First-principles data

Task: estimate the r2SCAN+rVV10 result for Pb at the Sb position (PbSb) in Co$_{3}$La$_{3}$Sb (P6$_{3}$/m) (sublattice concentration 1/4) (remark: doubtful: the cells may differ in a second way, such as a distortion that only some of them made, so their differences needn't come from the stated change).
Answer: ΔE$_{sub}$ 1.02 eV

Task: estimate the r2SCAN+SOC result for Mg at the Al position (MgAl) (site 1 of 3) in Al$_{5}$GaAs$_{4}$Sb$_{2}$ (P2) (sublattice concentration 1/10) (remark: doubtful: it includes the strain energy of another functional's geometry).
Answer: ΔE$_{sub}$ 0.52 eV

Q: What does PBEsol give for Pd at the Ir position (PdIr) (13-fold site) in Ir$_{6}$MnTi$_{5}$ (Immm) (sublattice concentration 1/12)?
A: The ΔE$_{sub}$ is 0.56 eV.

Q: What does PBEsol give for W at the Mn position (WMn) in B2 MnNi (sublattice concentration 1/16)?
A: The ΔE$_{sub}$ is 0.88 eV.

Task: estimate the PET-OMAD-S (machine-learned potential) result for Ga at the In position (GaIn) (6-fold site) in In$_{3}$Cs (F222) (sublattice concentration 1/18).
Answer: ΔE$_{sub}$ 0.14 eV

Task: estimate the MS-B86bl result for Co at the Fe position (CoFe) in τ4-Al$_{3}$FeSi$_{2}$ (Pbcn) (sublattice concentration 1/4).
Answer: ΔE$_{sub}$ -0.24 eV

Q: What does r2SCAN give for Sb at the Sn position (SbSn) in WSnAl$_{2}$O$_{8}$ (Cm) (sublattice concentration 1/4)?
A: The ΔE$_{sub}$ is 1.15 eV.

Q: What does LDA give for Mn substituting for Ru in RuSn2 (I4/mcm) (1 in 8) (remark: doubtful: it includes the strain energy of another functional's geometry)?
A: The ΔE$_{sub}$ is 0.81 eV.